Calculated properties

* the reaction Ru(C2H5)Cp(CO)2* → Ru(C2H4)Cp(CO)2* + H* on Ru(0001) precovered with 5.0 C2H5 per nm², 1.59 nm² cell: rev-vdW-DF2 (remark: this method missed its lab check on clean surfaces' barriers; the layer rearranges into a higher form than its reference, and a lower one may exist; the search may have missed a lower arrangement of the layer; it binds differently on the clean surface) ΔE_TS relative to the clean surface (gas-phase reference for both) 2.10 eV
* Langmuir–Hinshelwood step RhCl(CO)2* + B* → Rh(CO)2* + BCl* on the (111) surface of Rh precovered with 23.8 B per nm², 1.01 nm² surface supercell: optB88-vdW//rev-vdW-DF2 (remark: the same calculation in rev-vdW-DF2 missed its lab check on clean surfaces' barriers; the layer has a lower arrangement that the search missed; the barrier may be too high, as the path starts above the reactants' lowest state; the surface itself rearranges; the layer rearranges into a lower form than its reference) ΔE_TS relative to the clean surface (gas-phase reference for both) 0.41 eV
* reaction Mo((CH3)3CN)2(N(CH3)2)2* → Mo((CH3)3CN)2(N(CH3)2)* + N(CH3)2* on Mo(110) precovered with 9.1 NH per nm², 1.75 nm² surface supercell: r²SCAN+rVV10//rev-vdW-DF2 (remark: the same calculation in rev-vdW-DF2 missed its lab check on clean surfaces' barriers; the layer rearranges into a higher form than its reference, and a lower one may exist; it binds differently on the clean surface) ΔE_TS relative to the clean surface (gas-phase reference for both) 3.73 eV